silver magnesium indium oxide AgMg₂InO₄ [P-3m1] / r2SCAN / high-frequency dielectric constant ε_∞ (r2SCAN): 4.04
ordered NaAlSiTeSe₂.₅S₀.₅ [P-1] / r2SCAN+rVV10 / magnetization M: 0.00 μ_B/atom
ordered ZrCuGe₀.₅Si₀.₅ [I4mm] / r2SCAN / bulk modulus B: 146 GPa
tantalum molybdenum carbide Ta₅Mo₂C₅ [I4/mmm] / r2SCAN / cell volume per atom: 12.0 Å³ per atom
Mn-Fe compound MnFe [Pm-3m] / r2SCAN / D_calc: 7.26 g/cm³ / E_coh: 3.81 eV/atom / D(E_F): 0.521 per eV per atom
CsAsSeS₅ [Pnma] / r2SCAN+rVV10 / D_calc: 3.18 g/cm³ / energy relative to competing phases: 40 meV atom⁻¹ / E_coh: 3.12 eV/atom
Rb2Li4VSbS8 [P-42m] / r2SCAN+rVV10 / bulk modulus B: 30 GPa
ordered Hf₀.₅Ti₀.₅N [P6₃/mmc] / r2SCAN / D_calc: 9.88 g/cm³ / E_coh: 7.03 eV/atom / D(E_F): 0.034 per eV per atom
Ba₂GaSbO₆ [Fm-3m] / r2SCAN / high-frequency dielectric constant ε_∞ (r2SCAN): 4.56
LiCa₂CeSeS₃ [Amm2] / r2SCAN (remark: the magnetic order is undecided) / maximum local magnetic moment: 0.99 μ_B / energy advantage of parallel spin alignment over the best alternative arrangement: 0.0 meV per magnetic atom
Hf6N [P-31m] / r2SCAN / E_form: -0.60 eV/atom
calcium orthostannate (Ca₂SnO₄) [Pbam] / HSE06 / calculated band gap E_g: 4.53 eV; vs experiment: band gap 5.05 eV